Within MS-PBEl, HfO2 (Pbcn) is found to have a calculated smallest direct gap of 5.035 eV. Experimentally, HfO2 (phase not stated) has a smallest direct gap of 5.9 eV.

Co7Au2 (P-31m) (on the lattice of Pd7Au2) was studied in HSE12s, where its magnetic moment equals 1.8 μB/atom.

Within RPA@r2SCAN, AsGaO<sub>3</sub> (P4mm, No. 99) is found to have a formation energy of -1.4 eV/atom.

Within HSE06, Hf<sub>2</sub>Al (Cmcm, No. 63) is found to have a volume of 20 Å³/atom.

Within PBEsol, HfWCSi (R3m, No. 160) is found to have a density of states within about 0.2 eV of the Fermi level of 0.421 states/eV per atom and a mean Fermi velocity of 3.866 10⁵ m/s.

Lu<sub>2</sub>Br<sub>5</sub> (P2<sub>1</sub>/m, No. 11) (uniaxially strained by -3% along [010]) was studied in rVV10, where its calculated band gap equals 0.0 eV.

IrCoNi<sub>2</sub>Al<sub>4</sub> (Fmmm, No. 69) was studied in LDA, where its calculated band gap equals 0.0 eV.

Ir<sub>7</sub>Ni (Fm-3m, No. 225) was studied in PBEsol (remark: without LO-TO splitting), where its highest zone-center phonon equals 219 cm-1.

Within DD-RSH-CAM, zincblende beryllium monosulfide ((111) in-plane biaxial strain of +1.5%, no out-of-plane cell relaxation) is found to have a calculated smallest direct gap of 7.196 eV.

NaGaSSe (P3m1) was studied in rev-vdW-DF2, where its density equals 3.487 g/cm³, its mean distance to the nearest neighbour equals 2.617 Å, its lattice constant a equals 3.606 Å and its mean distance from the Na site to its 4 nearest neighbours equals 2.895 Å.

LiCuAl<sub>2</sub>Se<sub>2</sub>S<sub>2</sub> (C2, No. 5) was studied in PBEsol, where its volume equals 20 Å³/atom.

TaMnNiRh (I-4m2) (-0.75% uniaxial strain along [001]) was studied in r2SCAN, where its magnetic moment equals 0.0 μB/atom.